Simulation summary

[r2SCAN] amorphous In-Zn-O with In:Zn = 2:1, O atom (bonded to 3 In and 1 Zn; to 1 In and 2 Zn without the defect; 2.68 Å from the defect) at an O vacancy with one H 3.7 Å away (charge -1; as H on metal; the missing O was bonded to 1 In and 2 Zn; the metals nearest to the vacant site are Zn at 1.7 Å, In at 1.8 Å, Zn at 1.8 Å, Zn at 3.0 Å and In at 3.4 Å) (remark: not checked against measurements; a learned potential made the glass; it may ionize in a larger cell; metals trap two of the electrons, and in HSE06 such forms are almost never as stable as charge +1; without the cell's charged background, about 0.2 eV higher per unit of positive charge; with the core hole its sign may differ): initial-state O 1s core-level binding energy shift relative to the O average in the defect-free film = -0.24 eV, initial-state oxygen 1s core-electron binding energy minus that of the same atom without the defect = 0.05 eV
[r2SCAN] amorphous Ga-Zn oxide (Ga:Zn = 1:2), O atom (bonded to 1 Ga and 2 Zn; 2.86 Å from the defect) at interstitial H (charge -1; as H on metal; nearest metals Ga at 1.6 Å, Zn at 2.9 Å, Zn at 3.1 Å, Ga at 3.2 Å and Zn at 3.4 Å) (remark: not checked against measurements; a learned potential made the glass; usually not the lowest form at this charge; without the cell's charged background, about 0.2 eV higher per unit of positive charge; with the core hole its sign may differ): initial-state O 1s core-level binding energy shift relative to the O average in the defect-free film = -0.62 eV, initial-state oxygen 1s core-electron binding energy minus that of the same atom without the defect = 0.00 eV